First-principles data

zinc blende ZnS in F$\bar{4}$3m, aluminum substituting for zinc next to sodium substituting for zinc, charge 0, atom: Na with 4 S at 2.54 to 2.58 Å, part of the defect by HSE06 ΔSCF on r²SCAN geometries (remark: such values missed their lab check, which had only other elements) => Na 1s binding energy minus that of sodium substituting for zinc in charge state -1 0.48 eV